[PBEsol ΔSCF on r2SCAN+rVV10 geometries] TiN(111) with NH adsorbed at 100% of the lattice positions that the next N atoms would occupy, Ga atom (in C2H6Ga; bonded to 2 C, and to 2 N of the surface) of the adsorbed product of the step N-H* + GaMe3 → N-GaMe2* + CH4, adsorbed at an areal density of 1.08/nm² (remark: not checked against measurements; an idealized termination; the product may have lower forms; the hole is probably overscreened in this small cell): work-function-corrected Ga 2p3/2 core-level shift relative to Ga bonded to 3 C in gaseous GaMe3 (adsorbate-free surface Φ added) = -3.61 eV
[harmonic transition-state theory on r2SCAN+rVV10//rev-vdW-DF2] reaction Ru(CO)4* → Ru(CO)3* + CO* on Ru/Si-terminated CsCl-type RuSi(110) precovered with 4.1 I per nm², slab cell with a surface area of 0.97 nm² (remark: the same calculation in rev-vdW-DF2 missed its lab check on clean surfaces' barriers; the saddle has no imaginary mode on a rigid slab; the saddle is mainly another motion than the bond's breaking; may be too fast, as any rise to the separated fragments isn't counted): decadic logarithm of the forward rate coefficient in s⁻¹ at 200 °C = 8.1, decadic logarithm of the forward rate coefficient in s⁻¹ at 300 °C = 8.8, decadic logarithm of the forward rate coefficient in s⁻¹ at 400 °C = 9.3, log₁₀ of the reaction probability per gas-surface collision at 300 °C, without blocking by the layer = 0.0
[LDA + Kubo-Greenwood on PBEsol geometries] orthorhombic YSi (yttrium monosilicide) [Cmcm, #63], Si lattice sites left vacant at random, defect concentration 12% on the Si sublattice, 6.2 per 100 sites overall, FM starting configuration, frozen lattice, orientationally averaged (remark: relaxed without spin): ρ0↑ (↑ = spin parallel to the starting moments) = 270 μΩ·cm, residual electrical resistivity of the down-spin subband alone (initial moments taken as spin up) = 270 μΩ·cm
[transition-state theory on r2SCAN+rVV10] silicon-rich hydrogenated amorphous silicon nitride (SiN:H) with 13% H (modelled as Si52N56H16), reaction Si-H + HBr → Si-Br + H2 of one molecule with one Si-H bond, at one 1.49 Å bond picked as typical, with the attacked Si bonded to 2 H and 2 N, and the leaving H to 1 Si (remark: not checked against measurements; the glass is a bond-switching model; no tunnelling or back reaction): log10(A/s⁻¹) at 900 °C (ZPE term included in A) = 13.3
[RPBE//rev-vdW-DF2] adlayer of Me-amd on Al/Cu-terminated θ-CuAl2(101), 1.88 nm² cell, Me-amd: N,N'-dimethylacetamidinate (remark: not checked against measurements; the surface itself rearranges; may be far too high, as forms that rebuild the surface were set aside): mean energy of formation per adspecies at a surface density of 4.8 nm⁻², relative to CH4(g), NH3(g) and H2(g) = 6.79 eV
[r²SCAN] N:Hf0.5Zr0.5O2 (antipolar Pbca, N on 3.12% of anion sites, compensating V_O on 1.56% of O sites), epitaxial constraint: polar phase (111), biaxial strain 0%, orientation of lowest energy for this phase, 1 SQS, Hf16Zr16O61N2 (remark: not checked against measurements): min(apc, bpc, cpc) = 5.049 Å, intermediate pseudocubic lattice constant = 5.094 Å, long-axis lattice parameter of the pseudocubic cell = 5.252 Å
[ωB97M-V/SMD//B3LYP-D4] Si-N bond-breaking step in wet etching of SiCN (modeled by the Si(CH3)2(NH2)-NHSiH3 cluster) by liquid water, associative pathway in pure water, 3 extra explicit H2O (remark: this method missed its lab check): relative electronic energy of the pre-reactive complex (separated reactants set to zero) = -32.7 kJ mol⁻¹, ΔE_elec of the intermediate (adduct) vs. separated reactants = -53.2 kJ mol⁻¹, electronic energy at the second saddle point (breaking Si···N bond, 2 transfers of H) with the separated reactants taken as zero = -0.8 kJ mol⁻¹, ΔE_elec of the product complex vs. separated reactants = -66.4 kJ mol⁻¹
[DD-PBE0 on HSE06 geometries] wurtzite aluminum nitride [P6_3mc, #186], vacancy–Li defect pair (V_N–Li_Al), charge -2, spin 1/2, about Cs symmetry, nucleus: Al with 3 N at 1.90 to 1.92 Å, with the most spin: e²qQ/h of ²⁷Al = -1.45 MHz, integrated spin magnetization in the atom's Voronoi volume = 0.261 electrons